DFT results

When Ag2P2O7 in C2/m is calculated with r2SCAN, the E_form is -1.56 eV atom⁻¹.

We ran r2SCAN on half-Heusler LuPtBi and found that its E_form is -1.10 eV atom⁻¹.

When Nd4Mg7Ge6 in C2/m is calculated with r2SCAN, the E_form is -0.65 eV atom⁻¹.

We ran r2SCAN on ordered In0.5Al0.5Te in I4/mcm and found that its E_form is -0.47 eV atom⁻¹.

We ran r2SCAN on Cu2HfSe3 in C2/m and found that its E_form is -0.86 eV atom⁻¹.

We ran r2SCAN on Zr2C in P-3m1 (no spin) and found that its E_form is -0.69 eV atom⁻¹.

When ordered FeGa0.2Al0.8 in P4/mmm (no spin) is calculated with r2SCAN, the E_form is -0.01 eV atom⁻¹.

We ran r2SCAN on HoMgCd in P-62m and found that its E_form is -0.29 eV atom⁻¹.